First-principles data

| formula | system | method | remark | C_Q(¹⁷O) [MHz] | EFG tensor asymmetry |
|---|---|---|---|---|---|
| amorphous Ga-Zn oxide (Ga:Zn = 1:5) | O atom (bonded to 4 Zn; 3.98 Å from the defect) at interstitial H (charge +1; as a hydroxyl; nearest metals Zn at 2.6 Å, Zn at 2.7 Å, Zn at 2.8 Å, Zn at 3.0 Å and Zn at 3.0 Å) | DFT-r2SCAN | such values missed their lab check; a learned potential made the glass; includes a lasting rearrangement of the glass | 1.91 | 0.33 |
| melt-quenched amorphous InGaZnO$_{4}$ (quench rate 270 K/ps) | O atom (bonded to 2 In, 1 Ga and 1 Zn at 1.93 to 2.22 Å), defect-free, quenched sample 4 | DFT-r2SCAN | such values missed their lab check; a learned potential made the glass | -2.55 | 0.58 |